First-principles data

formula & case & functional & remark & difference of the Ru 3d binding energy from that of gaseous RuO4 (the solid's counted from the Fermi level, and the gas's from the vacuum level) [eV] & core-level Ru 3d binding-energy shift (relative to the mean line inside the electrode) [eV] \\
\hline
a-SiO2 between two Ru(0001) contacts (1.1 extra O/nm²) & Ru atom (bonded to 1 O at 2.27 Å and 9 Ru at 2.58 to 2.77 Å; in the electrode's outer plane) in a stack & LAK ΔSCF on r2SCAN geometries & atoms' shifts narrowly missed their lab check; one small model of the interface & -15.57 & -0.35 \\